Within r²SCAN, Sn on Hf's site next to interstitial Cu in monoclinic HfO2 (space group P21/c) (charge -1, atom: Sn with 6 O at 2.09 to 2.68 Å and 1 Cu at 2.42 Å, part of the defect) is found to have a QTAIM atomic charge of Sn in the ground state of 1.61 e.
A Sn atom (in C6H18N3Sn; bonded to 3 N, and to Ta of the surface) of reacted Sn(NMe2)4 (split into C6H18N3Sn (on Ta) and C2H6N (on Ta)) on clean, distorted cubic TaN(100) surface (adsorbed at a surface density of 0.65 × 10¹⁴ per cm²) was studied in r2SCAN on r2SCAN+rVV10 geometries (remark: the thin slab distorts; the surface is metastable, as it has a lower form; other products may be lower), where its Q_Bader of Sn (ground state) equals 1.22 e, its atoms-in-molecules (AIM) charge on Sn with the core vacancy present and its charge counted equals 1.31 e and its Bader electron gain ΔN of the adsorbate in response to core ionization (overestimates the transferred charge) equals 0.77.